compound  functional  d(Zr-N) to the leaving ligand in the reactant [Å]  Wiberg-Mayer bond order to the leaving group (total)  reciprocal of the compliance constant of the bond that breaks [N/m]  total Bader charge of the departing ligand in the reactant complex [e]  non-ZPE-corrected dissociation energy to fragments in their unrelaxed geometries [kJ mol⁻¹]
the gas-phase reaction ZrCp2(NMe2)2 → ZrCp2(NMe2) + NMe2  PBE0-D3(BJ)  2.088  0.92  236  -0.58  331